Calculated properties

With ωB97M-V/SMD//B3LYP-D4, we obtain for the aqueous cleavage of the B-O bond of B(OH)2-OPO(OH)2 (a cluster model of borophosphosilicate glass) by HF with H3O⁺ (3 further explicit waters, etchant at 1 mol/L, its parts already together, associative path) (remark: this method missed its lab check) an electronic energy ΔE of the prereaction complex referenced to the free reactants of -64.1 kJ mol⁻¹, an electronic energy of TS1 (B–F bond formation) relative to the isolated reactants of -42.6 kJ mol⁻¹, a ΔEel(separated reactants → intermediate adduct) of -87.9 kJ mol⁻¹, a relative electronic energy of TS2 (B-O scission, separated reactants as zero) of -68.2 kJ mol⁻¹ and an Eel(product complex) − Eel(separated reactants) of -77.8 kJ mol⁻¹.

Calculations on a Zn atom (with a share of the trapped electrons; neighbours O at 1.92 and 1.95 Å; nearest metal Ga at 2.40 Å; 4.44 Å from the defect) at an O vacancy holding one H (charge -1; as H on metal; the missing O was bonded to 2 Ga and 2 Zn; nearest metals Zn at 2.0 Å, Ga at 2.0 Å, Zn at 2.0 Å, Ga at 2.4 Å and Zn at 3.3 Å) in InGaZnO₄ in the amorphous phase with r2SCAN ΔSCF (remark: not checked against measurements; a learned potential made the glass; metals trap two of the electrons, and in HSE06 such forms are almost never as stable as charge +1; without the cell's charged background, about 0.2 eV higher per unit of positive charge) yield a zinc 2p core-level binding energy minus its mean value in the film without defects of 0.26 eV.

Calculations on a superlattice built from repeated rutile TiO₂/SnO₂ (100) bilayers (alternating 5 and 1 cation planes, zero stress, space group P2/m, ideal rutile axes) with PBEsol on r2SCAN+rVV10 geometries (remark: not checked against measurements; the rutile cell can't hold a distortion that may lower it) yield a ⟨Z*aa⟩ of Ti of 5.70 e, an avg. Ti Born effective charge (BEC, bb component) of 6.12 e, a mean Ti Born charge Z* parallel to the c axis of 7.66 e, a ⟨Z*aa⟩ of Sn of 6.21 e, an avg. Sn Born effective charge (BEC, bb component) of 4.94 e and a mean Sn Born charge Z* parallel to the c axis of 4.31 e.

Calculations on the reaction [C4H10O3P]* + Ru(tmm)(CO)3 → [C4H10O3P]Ru(tmm)(CO)2* + CO (Ru(tmm)(CO)3 = tricarbonyl(trimethylenemethane)ruthenium) at a full inhibitor layer of butylphosphonic acid (bound by BuPO3H2 → PC4H10O3* + ½ H2; 5.6 per nm²) on TiN (100), bare (1.78 nm² surface unit cell) with optB88-vdW//r2SCAN+rVV10 (remark: not checked against measurements; from a constrained structure, not a true saddle; its electronic state is in doubt) yield an activation barrier relative to the adsorbed state of 9.32 eV.

With DFT-LDA, we obtain for polar orthorhombic (Pca21) Hf₀.₅Zr₀.₅O₂ with N on 3.12% of the anion sites and compensating vacancies on 1.56% of the O sites ((001) film, biaxial strain ε = +2%, one quasi-random cation arrangement in a Hf₁₆Zr₁₆O₆₁N₂ cell) (remark: not checked against measurements) a theoretical energy band gap (counting any defect levels) of 3.06 eV.

Calculations on the reaction B2H6(g) → BH3* + BH3(g) (dissociative adsorption) at two bonded surface atoms (bare Ge and bare Ge) on Si(110) surface with its remaining dangling bonds terminated by H (surface cell area 1.25 nm²) with r2SCAN+rVV10 (remark: the saddle covers only part of the step) yield a TS distance between the B and Ge atoms that become bonded of 2.25 Å, a d(B–B) at the TS (bond cleaved) of 1.92 Å, a TS bond length of the shorter of the two B–H bonds that are cleaved of 1.27 Å, a transition-state interatomic distance of the B–H bond broken in the reaction, larger of two values of 1.82 Å and a lower bound on the imaginary frequency of the transition state of 485 cm-1.

With ωB97M-V//r2SCAN+rVV10, we obtain for the etch step *Hf + *NH2 + HF(g) → *Hf-F + NH3(g) (HF turning NH2 into NH3) on aminated m-HfO₂(001) with 3.8 bridging NH₂ and 3.8 bridging OH per nm² (surface unit cell of 1.06 nm²) (remark: not checked against measurements; a better way to the gas may need less; no saddle was found; the barrier from the intact adsorbed state is unknown; the surface is metastable, as it has a lower form) an overall barrier including desorption (largest rise from any state to a later one) of 1.26 eV.

With HSE06 (partly with r2SCAN force constants) + T-matrix and Boltzmann transport, we obtain for the point defect Al_Zr in monoclinic zirconium dioxide (-1 charge state, excluding phonon scattering by free carriers, isotropic average) (remark: the same calculation in r2SCAN missed its lab check on dopants that give free carriers; the defect's scattering is probably a little low; the host's anharmonic force constants fit less well than usual) a defect concentration for a 10% reduction in lattice thermal conductivity at 300 K of 7.5e+19 per cm³.

With optB86b-vdW, we obtain for monolayer PtSe₂ on monolayer GaSe in antiparallel AbbA BaC stacking (stacking sequence read from the bottom up, capital letters denote anions, lattice-matched by strain) (remark: not checked against measurements) a Δφ (electrostatic potential in vacuum, above minus below) of -122.1 mV, an interlayer shear frequency ωS in the rigid-layer model of 12.8 cm-1 and a rigid-layer breathing mode frequency of 25.8 cm-1.

Calculations on Ni at a Si site of the [001] Σ5 (210) symmetric tilt grain boundary in C1 (CaF2-type) NiSi₂ (antisite areal density 1/1.30 nm⁻²) with RPBE (remark: not checked against measurements; the cut leaves faces that lie above the crystal's plain ones) yield an E_seg(free surface) − E_seg(interface) per antisite atom in the Rice-Wang model, with E_seg negative if bound and the most stable site on either fracture surface of 0.71 eV.

Calculations on orthorhombic Ba₇Al₄Ge₉ (barium aluminum germanide) (space group Fmm2) (structure optimized with r2SCAN, axes chosen so that b > a > c) with r2SCAN + Boltzmann transport with a constant relaxation time (remark: this method missed its lab check on Hall coefficients for a constant mean free path; so anisotropic that a polycrystal's value can lie far from the mean) yield an ordinary low-field Hall coefficient RH for B ∥ a at 295 K (negative for electrons) of 15.0 ×10⁻¹⁰ m³/C, an ordinary low-field Hall coefficient RH for B ∥ b at 295 K (negative for electrons) of 3.23 ×10⁻¹⁰ m³/C, a RH (ordinary, B → 0, B ∥ c, T = 295 K, negative if electron-like) of -35.2 ×10⁻¹⁰ m³/C and an orientationally averaged weak-field ordinary Hall coefficient at 295 K of -5.68 ×10⁻¹⁰ m³/C.

With PBEsol on r2SCAN geometries, we obtain for one impact of a neutral 15 eV Ar atom on Si(100)-(2×1):F with one F per dimer Si atom (incident along the normal, on a line that passes 1.31 Å from Si 2.5 Å below the top and 0.63 Å from Si 3.9 Å below the top, slab at 0 K, at the moment of the greatest force on the projectile) (remark: not checked against measurements; one trajectory, not a mean) a potential energy change ΔE_pot from the resting slab and far-off projectile of 7.17 eV.

With HSE06 on r2SCAN+rVV10 geometries, we obtain for the polar Pca2₁ phase of Hf₀.₅Zr₀.₅O₂ with 9.38 cat.% Ni and compensating vacancies on 4.69% of O sites (fully relaxed, one Zr₁₅Hf₁₄Ni₃O₆₁ SQS, uniform switching through the tetragonal P4_2/nmc structure) a theoretical energy band gap (at the transition state) of 3.90 eV.

With ωB97M-V//ωB97X-D3(BJ), we obtain for gaseous WFCl4 (name: tetrachlorofluorotungsten) (remark: not checked against measurements) a vertical ionisation energy (VIE) of 9.17 eV, an adiabatic ionization potential of 8.83 eV, a vertical electron affinity (VEA) of 3.07 eV, an electron affinity (adiabatic) of 3.38 eV and a vertical detachment energy (VDE) of the anion of 3.69 eV.

Calculations on the point defect La_C in β-silicon carbide (q = +3, La relaxed off-site, no electron–phonon scattering) with PBEsol (partly with r2SCAN force constants) + T-matrix and Boltzmann transport (remark: the same calculation in r2SCAN missed its lab check on dopants that give free carriers; the defect's scattering is probably a little low; may not be converged in the phonon mesh; from a small supercell, whose images affect the defect strongly) yield a defect concentration for a 10% reduction in lattice thermal conductivity at 300 K of 1.3e+18 per cm³ and a defect concentration for a 50% reduction in lattice thermal conductivity at 300 K of 2.1e+19 per cm³.

Calculations on the band of the S-C stretch of CH2 bonded to C and S (mixed with the skeletal bend at Mo bonded to 10 Mo and S; one mode per cell) at the reacting site after the step EtSH → SEt* + H* (EtSH dissociates at a bond to H) on bare Mo(110) (1.1 nm² cell) with rev-vdW-DF2 (remark: the product may have lower forms) yield an average interatomic distance in the bonds that stretch of 1.862 Å.

With B3LYP-D4/C-PCM, we obtain for the second transition state for H₃PO₄-assisted hydrolysis of the Si–N bond in the silicon nitride cluster model Si(OH)₃-N(SiH₃)₂ in aqueous solution (3 further explicit waters, etchant at 1 mol/L, associative path; at this point: H transfer) a Si–N(leaving group) distance of 2.017 Å and a magnitude of the imaginary wavenumber of 636 cm-1.

With r2SCAN+rVV10, we obtain for adsorbed SiHCl₃ on bare Ir(111) (intact molecule, surface coverage 0.98 nm^-2) (remark: partly dissociated, with a bond stretched by over 18%; at best metastable, as a reacted form is lower in r2SCAN+rVV10) an E_def(surface) of 0.23 eV, a deformation energy of the adsorbate of 4.35 eV, an interaction energy between the deformed adsorbate and the deformed surface of -6.15 eV, a non-local dispersion part of the adsorption energy of -0.70 eV, a zero-point energy change upon adsorption (ΔZPE) of -0.02 eV and a harmonic wavenumber of the highest-frequency adsorbate mode of 2236 cm-1.

With HSE06-D3(BJ)//r2SCAN+rVV10, we obtain for the etch step (*Ge)2GeCl2 + HCl(g) → (*Ge)GeCl3 + *GeH (HCl breaking the Ge-Ge back bond; once the site has reacted with 1 HCl) on Ge(111), with one Cl on each top Ge atom (1.25 nm² cell) (remark: not checked against measurements; includes the strain of a crowded layer; other bonds change too; the product isn't quite the equation's) a product energy with respect to the separated reactants of 0.06 eV.

With r2SCAN ΔSCF on HSE06 geometries, we obtain for an O atom (bonded to 1 H at 0.99 Å and 2 Si at 1.74 to 1.88 Å; bonded to the added H; 1.0 Å into the amorphous SiO2 from the interface) at interstitial H (charge +1; 1.3 Å into the amorphous SiO2 from the interface) in a stack of SiO2 on Si(110) (remark: atoms' shifts narrowly missed their lab check; one small model of the interface) an EB − ⟨EB⟩ for O 1s (average taken inside the amorphous SiO₂ without the defect) of 2.09 eV.

Calculations on the aqueous conversion of [FeF(H2O)5]⁺ (octahedral, quintet) to [FeF(H2O)4]⁺ (trigonal bipyramidal, quintet) (balanced by liquid water) with LC-ωPBE-D3(BJ)/SMD//B3LYP-D4 with no outer waters (remark: not checked against measurements) yield a standard Gibbs energy change (ΔG°, 25 °C) of 5.7 kJ mol⁻¹.

Calculations on CO₂ adspecies on the Al termination of RuAl(100) with detailed balance with unit sticking on r2SCAN+rVV10//rev-vdW-DF2 (remark: the same calculation in rev-vdW-DF2 missed its lab check on binding energies) yield a log₁₀ of the desorption rate coefficient in s⁻¹ at 200 °C of -2.0, a log₁₀ of the desorption rate coefficient in s⁻¹ at 300 °C of 1.3 and a log₁₀ of the desorption rate coefficient in s⁻¹ at 400 °C of 3.5.

Calculations on the reaction [C6H5N]H* + MoO2Cl2 → [C6H5N]MoO2Cl* + HCl at a full inhibitor layer of aniline (bound by aniline + OH* → C6H6N* + H2O; 3.4 per nm²) on a-SiO₂ slab with 4.1 surface OH per nm² (supercell area 1.45 nm², p_gas = 10 Pa) with transition-state theory on ωB97M-V//r2SCAN+rVV10 (remark: not checked against measurements; one patch of a glass that a learned potential made; the slab has a lower form; with estimated vibrations) yield a log10 of the net rate per site in s⁻¹ at 250 °C, ignoring competing reactions of -11.8, a log10 of the net rate per site in s⁻¹ at 400 °C, ignoring competing reactions of -9.2 and a log10 of the net rate per site in s⁻¹ at 550 °C, ignoring competing reactions of -7.6.

With DFT-LDA, we obtain for antiparallel bilayer HfSe₂ with AbC AcB stacking (vertical pressure Pz = 4 GPa, site labels in bottom-up order, uppercase anions) (remark: not checked against measurements) a vacuum-aligned VBM (upper-side vacuum) of -5.451 eV and a CB edge position vs. top vacuum level of -5.263 eV.

With r2SCAN+rVV10, we obtain for an unsupported 8-cation-layer Hf₀.₅Zr₀.₅O₂ (110) slab cleaved from the monoclinic P21/c phase (alternately stacked hafnium and zirconium planes, uncoated) (remark: not checked against measurements) a mean QTAIM charge of the cations in cation plane 7 from the surface with the higher vacuum level of 2.64 e and a mean QTAIM charge of the cations in cation plane 8 from the surface with the higher vacuum level of 2.58 e.

Calculations on Hf-doped wurtzite Al₀.₇₅Sc₀.₂₅N with Hf on 12.5% of cation sites and charge-compensating vacancies on 4.17% of cation sites (stress-free, Al₂₈Sc₁₂Hf₆N₄₈ SQS supercell, one configuration) with r2SCAN+rVV10 (remark: this method missed its lab check) yield an electromechanical coupling factor kt² of 24.5 %.

With r²SCAN, we obtain for an O atom (bonded to 1 In and 2 Zn at 1.89 to 2.10 Å) in amorphous In-Ga-Zn oxide (In:Ga:Zn = 1:3:6) (defect-free, quenched sample 3) (remark: such values missed their lab check; a learned potential made the glass) a ¹⁷O quadrupole coupling C_Q (eQV_zz/h) of 2.45 MHz and a quadrupolar asymmetry parameter ηQ of 0.56.

Calculations on lone Fe atom on a substrate-free pristine 1H-WS₂ single layer with rev-vdW-DF2 on r2SCAN+rVV10 geometries (remark: not checked against measurements) yield an Eb for penetration through the sheet, from the landing site of 2.57 eV.

With PBEsol (partly with r2SCAN force constants) + T-matrix and Boltzmann transport, we obtain for a bromine-on-arsenic substitution in AsGa (defect charge +2, concentration 1e20 cm⁻³, carrier-phonon scattering not included) (remark: the same calculation in r2SCAN missed its lab check on dopants that give free carriers; the defect's scattering is probably a little low) a defect contribution to the mean phonon scattering rate at 0.5 THz of 0.065 ns⁻¹, a defect contribution to the mean phonon scattering rate at 1 THz of 1.4 ns⁻¹, a defect contribution to the mean phonon scattering rate at 1.5 THz of 14 ns⁻¹, a defect contribution to the mean phonon scattering rate at 2 THz of 35 ns⁻¹, a defect contribution to the mean phonon scattering rate at 3 THz of 54 ns⁻¹ and a defect contribution to the mean phonon scattering rate at 4 THz of 100 ns⁻¹.

With HSE, we obtain for the point defect Clᵢ in cubic magnesium oxide (MgO) (space group Fm3̄m) (remark: the guest may have taken a host atom's site; this charge state isn't settled) a nearest-neighbor Cl-Mg distance (charge state +2) of 2.32 Å.

Calculations on a shorted capacitor of wurtzite AlN (0001) between W-ended WN(0001) electrodes (8 cation planes thick, NiAs-type WN strained to fit the film, abrupt single-domain model, at the interface that the polarization points toward) with r2SCAN+rVV10 (remark: not checked against measurements) yield a height of the first electrode layer above the film's outermost cations of 2.64 Å, a vertical buckling in the electrode's terminating layer at the interface of 0.14 Å, a net Bader charge on the half of the electrode adjacent to the interface of -4.93 e/nm², a mean Bader charge on the outermost nitrogen atoms of the film of -2.40 e and a signed distance from the film's outermost cation plane to its outermost nitrogen atom (outward positive) of -0.62 Å.

Calculations on the gas-phase electron-impact dissociative ionization AcOH + e⁻ → OAc⁺ (rearranged) + H + 2e⁻ (parent molecule: acetic acid) with B2GP-PLYP-D3(BJ)//ωB97X-D3(BJ) (remark: this method's mean absolute error is over its lab check's limit) yield a thermodynamic threshold energy at 0 K of 12.14 eV.